formula  system  functional  remark  integrated s spin density within the atom's PAW sphere [electrons]  p component of the local spin magnetization in the PAW sphere [electrons]
amorphous InGaZnO4 of low density (5.53 g/cm³)  O atom (neighbours Ga at 1.90 Å (which has 5 O), Zn at 2.03 Å (5 O), In at 2.11 Å (3 O), Ga at 2.30 Å (5 O); 4.08 Å from the defect) at an O vacancy holding one H (charge 0; as H on metal; the missing O was bonded to 2 In, 1 Ga and 1 Zn; nearest metals Zn at 1.6 Å, In at 2.1 Å, In at 2.7 Å, Ga at 3.2 Å and Zn at 3.5 Å)  r2SCAN meta-GGA  a learned potential made the glass; this form is never the stable one in HSE06  0.003  0.058